Ce2Ta2O7Cl2 (#12) by r²SCAN+U => Ta-site V_zz 15.0 ×10²¹ V/m², electric field gradient asymmetry η at the tantalum nucleus 0.20, magnitude of the Ta quadrupole coupling constant 1152 MHz, highest zero-field quadrupole resonance frequency of the Ta nuclei 246 MHz, Cl-site V_zz 3.17 ×10²¹ V/m², electric field gradient asymmetry η at the chlorine nucleus 0.71
AgZn2Al (#166) by r2SCAN => Al-site V_zz -0.50 ×10²¹ V/m², electric field gradient asymmetry η at the aluminum nucleus 0.00, magnitude of the Al quadrupole coupling constant 1.79 MHz, highest zero-field quadrupole resonance frequency of the Al nuclei 0.537 MHz
La14ScIn (#123) by r2SCAN => Sc-site V_zz -0.64 ×10²¹ V/m², electric field gradient asymmetry η at the scandium nucleus 0.00, magnitude of the Sc quadrupole coupling constant 3.42 MHz, highest zero-field quadrupole resonance frequency of the Sc nuclei 0.733 MHz, In-site V_zz 1.53 ×10²¹ V/m², electric field gradient asymmetry η at the indium nucleus 0.00
RbF3 (P212121) by r2SCAN => Rb-site V_zz 1.53 ×10²¹ V/m², electric field gradient asymmetry η at the rubidium nucleus 0.99, magnitude of the Rb quadrupole coupling constant 4.92 MHz, highest zero-field quadrupole resonance frequency of the Rb nuclei 2.84 MHz
Ba2Pt2GaSn3 (#8) by r2SCAN => Ga-site V_zz 7.85 ×10²¹ V/m², electric field gradient asymmetry η at the gallium nucleus 0.04, magnitude of the Ga quadrupole coupling constant 32.5 MHz, highest zero-field quadrupole resonance frequency of the Ga nuclei 16.2 MHz
C8H13NO3S (P21) by r²SCAN+rVV10 => N-site V_zz -8.96 ×10²¹ V/m², electric field gradient asymmetry η at the nitrogen nucleus 0.33, magnitude of the N quadrupole coupling constant 4.43 MHz, highest zero-field quadrupole resonance frequency of the N nuclei 3.69 MHz, S-site V_zz -17.6 ×10²¹ V/m², electric field gradient asymmetry η at the sulfur nucleus 0.98
Sr2Zn3Si (Fmmm) by r2SCAN => Si-site V_zz -0.40 ×10²¹ V/m², electric field gradient asymmetry η at the silicon nucleus 0.12
ZrIn2Al (#123) by r2SCAN => Zr-site V_zz 2.22 ×10²¹ V/m², electric field gradient asymmetry η at the zirconium nucleus 0.00, magnitude of the Zr quadrupole coupling constant 9.44 MHz, highest zero-field quadrupole resonance frequency of the Zr nuclei 2.83 MHz, In-site V_zz 9.49 ×10²¹ V/m², electric field gradient asymmetry η at the indium nucleus 0.18
C4H9NO4S (Pc) by r²SCAN+rVV10 => N-site V_zz 0.63 ×10²¹ V/m², electric field gradient asymmetry η at the nitrogen nucleus 0.82, magnitude of the N quadrupole coupling constant 0.313 MHz, highest zero-field quadrupole resonance frequency of the N nuclei 0.299 MHz, S-site V_zz -26.4 ×10²¹ V/m², electric field gradient asymmetry η at the sulfur nucleus 0.64
Fe2ScSnO6 (#1) by r²SCAN+U => Sc-site V_zz -1.21 ×10²¹ V/m², electric field gradient asymmetry η at the scandium nucleus 0.46, magnitude of the Sc quadrupole coupling constant 6.44 MHz, highest zero-field quadrupole resonance frequency of the Sc nuclei 1.35 MHz, Sn-site V_zz 3.75 ×10²¹ V/m², electric field gradient asymmetry η at the tin nucleus 0.31
LaAg2Si2 (I4/mmm) by r2SCAN => La-site V_zz 3.90 ×10²¹ V/m², electric field gradient asymmetry η at the lanthanum nucleus 0.00, magnitude of the La quadrupole coupling constant 19.4 MHz, highest zero-field quadrupole resonance frequency of the La nuclei 4.16 MHz, Ag-site V_zz -3.89 ×10²¹ V/m², electric field gradient asymmetry η at the silver nucleus 0.00
CsIn4I5 (#12) by r²SCAN+rVV10 => Cs-site V_zz 2.86 ×10²¹ V/m², electric field gradient asymmetry η at the cesium nucleus 0.69, magnitude of the Cs quadrupole coupling constant 0.237 MHz, highest zero-field quadrupole resonance frequency of the Cs nuclei 0.048 MHz